DFT results

With hybrid DFT (HSE06), we obtain for a neutral S vacancy (2-fold site) in In5As3S3 (Pm) (33-atom cell, from the pure elements) (remark: doubtful: it includes the strain energy of another functional's geometry) an energy of formation of 1.23 eV.
With r2SCAN+SOC, we obtain for a substitutional Ti impurity at the Hf site (TiHf) in ScHfTe4 (P2/m) (1 in 4) (remark: doubtful: it includes the strain energy of another functional's geometry) a substitutional energy of 0.60 eV.
With r2SCAN+D3(BJ), we obtain for Ge substituting for O (site 2 of 3) in Ba2LaRuO6 (P-1) (1 in 18) (remark: not the ground state) a total spin moment ms of the cell of 7 Bohr magnetons and a maximum atom-resolved spin moment of 1.552 Bohr magnetons.
Calculations on a neutral Cu interstitial in HfTiSe3Te (P21/m) (24-atom cell, from the pure elements) with DFT (r2SCAN) (remark: doubtful: it includes the strain energy of another functional's geometry) yield an energy of formation of 0.35 eV.
Calculations on the (100) surface of NaPSe3 (P-1) (17.6 Å film) with hybrid DFT (HSE06) yield a calculated lowest direct bandgap of 2.364 eV.
Calculations on LaCu2GaGe (P4/nmm) with DFT (LDA) (remark: doubtful: it includes the strain energy of another functional's geometry) yield a formation energy from the elements of -0.54 eV atom⁻¹.
With DFT (r2SCAN), we obtain for a (11-20) slab of AuBi2Sb (R-3m) (10.7 Å film) a mean nearest-neighbour distance of 2.908 Å, a z_max − z_min of the slab's atomic positions of 8.996 Å and a shortest interatomic contact of 2.844 Å.
Calculations on a (010) slab of MgPb2SnSe4 (C2/m) (8.3 Å film) with HSE12 yield an E_vac − E_CBM of 3.12 eV.
With DFT (r2SCAN), we obtain for pyrochlore iridate Y2Ir2O7 a Poisson's ratio (Voigt–Reuss–Hill average) of 0.331, an aggregate compressional wave velocity VP of 6.204 km s⁻¹, an aggregate shear-wave velocity VS of 3.115 km s⁻¹ and a Debye temperature derived from elastic moduli of 455.6 K.
With r2SCAN+rVV10, we obtain for a (110) slab of Sc3BC3 (P4/mmm) (4.7 Å film) a surface formation energy of 1.43 J/m^2.
With hybrid DFT (HSE06), we obtain for BaNiSiGe (Pm) a calculated bandgap energy of 0.00 eV.
Calculations on neutral Te on the Se site (TeSe) (site 2 of 2) in Hg2SeTe (R3m) (32-atom cell, from the pure elements) with PET-OMat-S (machine-learned potential) yield an energy of formation of 0.04 eV.
With hybrid DFT (HSE06), we obtain for a substitutional Sc impurity at the Zr site (ScZr) in ZrB2 (P-3m1) (1 in 18) (remark: doubtful: it includes the strain energy of another functional's geometry) a substitutional energy of 0.21 eV.
Calculations on a substitutional vanadium impurity at the Zn site in ilmenite-type ZnTiO3 (R-3) (25% V) with vdW-DF-cx yield a total spin moment ms of the cell of 2.998 Bohr magnetons and a maximum atom-resolved spin moment of 2.056 Bohr magnetons.
With PET-OMat-S (machine-learned potential), we obtain for Mo2W2Cr9 (R3m) a formation energy from the elements of 0.09 eV atom⁻¹.
Calculations on Sr5Ga5Bi (P-6m2) with SG4 yield a DOS near EF (about ±0.4 eV) of 0.341 states/eV per atom.
Calculations on a (100) slab of Sr2CoTcO6 (I4/m) (10.9 Å film) with DFT-PBEsol (remark: not the ground state) yield a surface formation energy of 0.96 J/m^2.
With DFT (r2SCAN), we obtain for O substituting for B in AlB2 (P6/mmm) (6.25% O) a unit-cell edge length a of 3.017 Å, a lattice parameter c of 3.366 Å, an avg. dopant–NN distance (3 neighbors) of 1.741 Å and a volume change per atom of 4.983 %.
With DFT (r2SCAN), we obtain for a (100) slab of IrIn3 (Pnma) (3.7 Å film) a mean nearest-neighbour distance of 2.660 Å, a z_max − z_min of the slab's atomic positions of 3.288 Å and a shortest interatomic contact of 2.657 Å.
With vdW-DF3-opt1, we obtain for the (100) surface of Y2CuSe (Cmcm) (7.7 Å film) (remark: doubtful: it includes the strain energy of another functional's geometry) a surface formation energy of 1.37 J/m^2.
With DFT-PBEsol, we obtain for Ti4SnTe8 (F-43m) a DOS near EF (about ±0.4 eV) of 0.646 states/eV per atom, a spin polarization near the Fermi level of 24.52 %, a shear modulus (VRH average) of 25.56 GPa, an aggregate Young's modulus Y (VRH) of 64.92 GPa, a single-crystal elastic constant C11 of 74.51 GPa and a single-crystal elastic constant C12 of 33.38 GPa.
With DFT-PBEsol, we obtain for neutral As on the In site (AsIn) (site 2 of 2) in In2AlAs3 (P63mc) (36-atom cell, from the pure elements) an energy of formation of 1.43 eV.
With DFT (r2SCAN), we obtain for a neutral Te vacancy defect (VTe) (site 1 of 3) in Cd4STe3 (R3m) (32-atom cell) a mean outward displacement of first-shell atoms from the defect site of -0.359 Å and a maximum host-atom displacement of 1.049 Å.
Calculations on TaWNb2Co6Al6 (I4mm) with MS1 yield a magnetic moment per atom of 0.38 μB/atom.
Calculations on a substitutional Si impurity at the P site (SiP) (site 1 of 2) in NaYP2O7 (P21) (1 in 8) with DFT (r2SCAN) yield a calculated widest band gap in the vicinity of the Fermi level of 5.418 eV and a calculated energy gap between occupied and unoccupied states of 0.501 eV.
Calculations on neutral Mo on the Sn site (MoSn) (3-fold site) in MoSn3S4Te4 (Cm) (24-atom cell) with r2SCAN+SOC yield a DOS near EF (about ±0.4 eV) of 0.458 states/eV per atom.
Calculations on a (11-20) slab of Ni3CuAl3 (R3m) (5.3 Å film) with DFT-PBEsol yield a mean nearest-neighbour distance of 2.383 Å, a z_max − z_min of the slab's atomic positions of 4.451 Å and a shortest interatomic contact of 2.306 Å.
Calculations on a (010) film of Sr3Al2Ge2 (about 7 Å thick, with Ga for the outermost Al) with AM05 yield a DOS near EF (about ±0.2 eV) of 0.564 states/eV per atom.
With DFT-PBEsol, we obtain for B substituting for C (site 2 of 6) in Ta3TiV2C6 (P3m1) (1 in 24) (remark: doubtful: the cell isn't fully relaxed) a DOS near EF (about ±0.4 eV) of 0.403 states/eV per atom.
With DFT-PBEsol, we obtain for a neutral Nb vacancy (site 1 of 5) in TaNb14Sb (P4/mmm) (32-atom cell, from the pure elements) an energy of formation of 2.95 eV.
With DFT-PBEsol, we obtain for In5P4As (I-4) (remark: without LO-TO splitting) a highest Γ-point phonon frequency of 336 cm^-1.
Calculations on a (110) slab of ScHf3Pt2 (Pmc21) (7.9 Å film) with DFT (r2SCAN) yield a work function of 3.32 eV.